First-principles data

## W4Re in R-3m
rev-vdW-DF2 results
near-Fermi-level density of states (DOS, window half-width ≈ 0.2 eV): 0.668 states/eV per atom

## TaNiSi2 in P4/mmm
WC results
near-Fermi-level density of states (DOS, window half-width ≈ 0.2 eV): 0.621 states/eV per atom

## ZrCrN2 in P-6m2
PBEsol results
remark: not the ground state
near-Fermi-level density of states (DOS, window half-width ≈ 0.2 eV): 0.575 states/eV per atom
average electron speed at the Fermi level: 3.562 10⁵ m/s
spin polarization near EF: 25.74 %
largest local spin magnetic moment μ_spin: 2.547 Bohr magnetons

## ZnWO3 in R-3c
PBE results
near-Fermi-level density of states (DOS, window half-width ≈ 0.2 eV): 0.428 states/eV per atom

## body-centered cubic Au
PBE results
remark: doubtful
near-Fermi-level density of states (DOS, window half-width ≈ 0.2 eV): 0.293 states/eV per atom

## Co3Ti2Si4 in P-3m1
PBE results
near-Fermi-level density of states (DOS, window half-width ≈ 0.2 eV): 0.688 states/eV per atom

## WZrSb2Cl2 in P-6m2
rev-vdW-DF2 results
near-Fermi-level density of states (DOS, window half-width ≈ 0.2 eV): 0.479 states/eV per atom

## V2ZnAl in P4/mmm
SCAN results
near-Fermi-level density of states (DOS, window half-width ≈ 0.2 eV): 0.690 states/eV per atom
average electron speed at the Fermi level: 3.020 10⁵ m/s

## GaSb, isolated sheet
PBE results
remark: doubtful
near-Fermi-level density of states (DOS, window half-width ≈ 0.2 eV): 0.210 states/eV per atom

## SeMoO6 in P4/mmm
r²SCAN results
near-Fermi-level density of states (DOS, window half-width ≈ 0.2 eV): 0.473 states/eV per atom

## AgAu in R-3m
AM05 results
near-Fermi-level density of states (DOS, window half-width ≈ 0.2 eV): 0.260 states/eV per atom
average electron speed at the Fermi level: 13.86 10⁵ m/s

## PbHg2SnO5 in P3m1
LDA results
near-Fermi-level density of states (DOS, window half-width ≈ 0.2 eV): 0.174 states/eV per atom

## fcc Al
r²SCAN results
near-Fermi-level density of states (DOS, window half-width ≈ 0.2 eV): 0.357 states/eV per atom
average electron speed at the Fermi level: 15.30 10⁵ m/s
shear modulus (VRH average): 43.99 GPa
isotropic Young's modulus in the Voigt–Reuss–Hill (VRH) scheme: 113.9 GPa
second-order elastic constant C11: 143.8 GPa
second-order elastic constant C12: 67.13 GPa
lab value: shear modulus = 25 GPa (fcc, 298 K), Young's modulus = 70 GPa (thin rod), C11 = 108 GPa (fcc, single crystal, 298 K), C12 = 60.41 GPa (single crystal, 298 K)

## IrPd2NiGe2 in P-4m2, +1.6% [001] uniaxial strain, lateral dimensions fixed
LDA results
near-Fermi-level density of states (DOS, window half-width ≈ 0.2 eV): 0.393 states/eV per atom

## Ti3AuC in Pm-3m, on the lattice of Ti3TlC
PBEsol results
near-Fermi-level density of states (DOS, window half-width ≈ 0.2 eV): 0.531 states/eV per atom

## LaAu3GaAl in P2/m
PBEsol results
near-Fermi-level density of states (DOS, window half-width ≈ 0.2 eV): 0.446 states/eV per atom

## Ag4STe in R-3m
r²SCAN results
near-Fermi-level density of states (DOS, window half-width ≈ 0.2 eV): 0.082 states/eV per atom

## ZrRu2N3 in I4/mmm
LDA results
near-Fermi-level density of states (DOS, window half-width ≈ 0.2 eV): 0.763 states/eV per atom
spin polarization near EF: 7.84 %
largest local spin magnetic moment μ_spin: 0.385 Bohr magnetons

## Sc3IrC4 in Immm
LDA results
near-Fermi-level density of states (DOS, window half-width ≈ 0.2 eV): 0.325 states/eV per atom

## BaSrRu2O6 in Fm-3m
PBEsol results
near-Fermi-level density of states (DOS, window half-width ≈ 0.2 eV): 0.564 states/eV per atom
spin polarization near EF: 8.45 %
largest local spin magnetic moment μ_spin: 1.000 Bohr magnetons

## CoRh in P3m1
PBEsol results
near-Fermi-level density of states (DOS, window half-width ≈ 0.2 eV): 1.333 states/eV per atom
spin polarization near EF: -15.02 %
largest local spin magnetic moment μ_spin: 1.781 Bohr magnetons

## RuTiSi4 in R-3m
PW91 results
near-Fermi-level density of states (DOS, window half-width ≈ 0.2 eV): 0.377 states/eV per atom

## RuAl in P-6m2, on the lattice of AgAl
PBE results
near-Fermi-level density of states (DOS, window half-width ≈ 0.2 eV): 1.037 states/eV per atom
average electron speed at the Fermi level: 3.763 10⁵ m/s

## beta-Ti
PBE results
near-Fermi-level density of states (DOS, window half-width ≈ 0.2 eV): 2.301 states/eV per atom
average electron speed at the Fermi level: 2.956 10⁵ m/s